## K3LuBr6 (space group C2/m)
RS-DDH results
computed band gap: 7.10 eV

## MAX-phase Ti2CGe, +1.5% (10-10) biaxial strain, out-of-plane dimension fixed
DFT (r2SCAN) results
electron-phonon coupling constant λ: 0.393
electrons' mean free path at 300 K: 6.637 nm

## WTi2VC4 (space group R3m)
TM results
remark: doubtful: it includes the strain energy of another functional's geometry
formation energy: -0.61 eV per atom

## cubic BaFeO3 (space group Pm-3m), +2.4% biaxial strain in the (111) plane, other dimensions held
hybrid DFT (HSE06) results
computed band gap: 0.00 eV

## cubic tribarium silicate (space group No. 215)
M05 results
computed smallest direct gap: 5.564 eV

## rhombohedral sodium lanthanum titanate (space group No. 146)
DFT (r2SCAN) results
hole mass (harmonic mean over directions): 2.449 m_e
shear modulus (Hill average): 65.72 GPa
Young's modulus (Hill average): 172.5 GPa
elastic constant C11: 296.5 GPa
elastic constant C12: 127.4 GPa

## PdTeSe (space group P3m1)
MACE-MPA-0 (machine-learned potential) results
volume: 22.9 Å³ per atom

## rhombohedral Bi2HfBa (space group No. 166), biaxially strained by -1% in the (0001) plane
hybrid DFT (HSE06) results
density of states within about 0.2 eV of the Fermi level: 0.167 states/eV per atom
mean Fermi velocity: 6.243 10⁵ m/s
energy relative to the unstrained cell: 1.633 meV/atom
mean in-plane stress, positive in tension: -0.756 GPa

## orthorhombic Ga3PtLa (space group No. 42)
rev-vdW-DF2 results
computed band gap: 0.00 eV

## tetragonal SnBeLi2S4 (space group No. 82)
DFT (r2SCAN) results
density: 2.840 g/cm³
mean distance to the nearest neighbour: 2.237 Å
lattice constant a: 5.562 Å
lattice constant c: 10.20 Å
mean distance from the S site to its first shell of neighbours: 2.125 Å

## monoclinic Bi2EuNa3S6 (space group No. 12)
DFT (r2SCAN) results
lowest optical phonon at the zone centre (negative if imaginary): 48.92 cm⁻¹

## orthorhombic Ca3BaS4 (space group No. 65)
PET-OMAD-S+D3(BJ) (machine-learned potential) results
elastic Debye temperature: 375.0 K